DFT results

r2SCAN predicts that MgPdH [P213] has a calculated bandgap energy of 0.00 eV.
r2SCAN predicts that perovskite AlSc$_3$N has a calculated bandgap energy of 0.00 eV.
r2SCAN predicts that InHf$_2$S [No. 187] has a calculated bandgap energy of 0.00 eV.
HSE06 predicts that LiBeF$_3$ (lithium trifluoroberyllate) [No. 114] has a calculated bandgap energy of 9.96 eV.